DFT results

## Rh5 Si1 Zn4 in P4/mmm, (101)-oriented surface, thickness t = 8.7 Å
HISS results
remark: doubtful: it includes the strain energy of another functional's geometry
specific surface energy: 2.21 J m⁻²

## Al1 Mo1 Ti2 in P4/mmm, neutral point defect Al_Ti, cell size N_atoms = 32
MS-B86bl results
electronic density of states near the Fermi level (within about 0.4 eV): 0.700 states/eV per atom

## Fe3 Ni1 Pt2 in C2/m, (100)-oriented surface, thickness t = 12.8 Å
GAM results
remark: doubtful: it includes the strain energy of another functional's geometry
specific surface energy: 1.37 J m⁻²

## Ta5 Ti2 in I4/mmm
SevenNet-l3i5 (machine-learned potential) results
softest optical mode frequency at q = 0 (negative if unstable): 42.41 cm^-1

## GeBiSbTe4 in C2/m, sheet, 1 layer
r2SCAN+rVV10 results
remark: doubtful: two programs disagree under rev-vdW-DF2
cleavage energy Ecl: 0.30 J m⁻²

## As2 In2 O1 Rb2 in C2/m, point defect N_O, 1 out of 4
DFT-LDA results
net spin magnetization integrated over the cell: 0.997 Bohr magnetons
largest on-site spin moment: 0.499 Bohr magnetons

## Mg2Pd5Al in Pbam, (100) surface, 13.5 Å film
HSE06 hybrid DFT results
remark: doubtful: it includes the strain energy of another functional's geometry
specific surface energy: 1.52 J m⁻²

## TiFePt2, (100) film, about 8 Å thick ({110} on the underlying tetragonal axes), with Ni for the outermost Fe
DFT-LDA results
remark: doubtful
electronic density of states near the Fermi level (within about 0.2 eV): 0.975 states/eV per atom
spin polarisation near the Fermi level: -37.63 %
largest on-site spin moment: 2.173 Bohr magnetons

## Ge1 S4 Si1 in I41/a
HSE06+D3(BJ) results
remark: doubtful: it includes the strain energy of another functional's geometry
ΔH_mix relative to GeS2 (P42/nmc) and SiS2 (P42/nmc): -4.217 meV atom⁻¹

## In1 La1 Mg1 Sr1 in P4mm, (110)-oriented surface, thickness t = 11.1 Å
MVS results
work function φ: 3.16 eV

## As2 K5 Rb1 in P3m1, (11-20)-oriented surface, thickness t = 8.7 Å
r2SCAN meta-GGA results
ionization potential (IP): 2.14 eV

## Pb5 Sn1 Te6 in C2/m, (010)-oriented surface, thickness t = 13.6 Å
PET-OMat-S (machine-learned potential) results
specific surface energy: 0.20 J m⁻²

## Ni2Se3 in R-3c
TASK results
electronic density of states near the Fermi level (within about 0.4 eV): 0.555 states/eV per atom

## Cd3HgZn2S6 in P3m1, Ga substituting for Cd (site 1 of 3), 1 in 12
r2SCAN meta-GGA results
ΔE_sub: 0.96 eV

## Pd4As in P-421c, (001) surface, 11.3 Å film
DFT-LDA results
electronic density of states near the Fermi level (within about 0.2 eV): 0.644 states/eV per atom

## Mg5 S1 Te4 in I-4m2
PET-OMat-S+D3(BJ) (machine-learned potential) results
volume: 30.5 Å³ per atom